Crystal; Symmetry; System; Method; Remark; Result
LuYAl2O6; P4/mmm; -; PBE; -; direction-averaged hole mass m_h (harmonic mean) 0.739 m0
rhombohedral ordered GaP0.6As0.4; R3m, #160; -4.5% uniaxial strain along [1-100], other dimensions held; vdW-DF2; -; direction-averaged hole mass m_h (harmonic mean) 0.161 m0
GeCrTe3; -; free-standing 2D crystal; PBE; -; "direction-averaged hole mass m_h (harmonic mean) 0.188 m0; maximum site-projected spin moment 3.057 μB"
monoclinic CsKGe2Br6; Pm, #6; on the lattice of CsRbGe2Br6; r²SCAN; doubtful; direction-averaged hole mass m_h (harmonic mean) 2.613 m0
MgSnO2; P4mm; -; LDA; -; direction-averaged hole mass m_h (harmonic mean) 1.700 m0
monoclinic BaSrZr2O6; Cm, #8; on the lattice of BaSrTi2O6; PBEsol; doubtful; direction-averaged hole mass m_h (harmonic mean) 0.641 m0
SrSn3O4; Cm; -; LDA; doubtful; direction-averaged hole mass m_h (harmonic mean) 1.142 m0
rhombohedral BiAlO3; R3m, #160; +3% biaxial strain in the (0001) plane, other dimensions held; mBJ; -; direction-averaged hole mass m_h (harmonic mean) 1.587 m0